First-principles data

At the DD-PBE0 level, CdPb4Se5 (I4/mmm) shows a calculated band gap of 0.6 eV.

According to r²SCAN, Sc3InGaN5 (Imm2) (-4.5% biaxial strain in the (001) plane) has a hole effective mass mh* harmonically averaged over directions of 0.461 m0, an E(ε) − E(0) of 72.11 meV/atom and an avg. in-plane stress (+ = tension) of -23.61 GPa.

At the AM05 level, Li2AgF3 (P-3m1) (at 4.5 GPa) shows an electron band mass of 1.07 m0.

According to optB88-vdW, Nb2WMoSe8 (#25) (uniaxial strain ∥ [100]: +2.25%, transverse dimensions constant) has a DOS within ~0.4 eV of EF of 0.438 states/eV per atom, an E(ε) − E(0) of 4.973 meV/atom and a tension-positive uniaxial stress of 3.082 GPa.